With HSE06+D3(BJ), we obtain for GeS2 in P21/c, no. 14 a ΔEf of -0.50 eV/atom. When GeS2 (phase not stated) is measured, the formation enthalpy is -125.4 kJ/mol (298 K).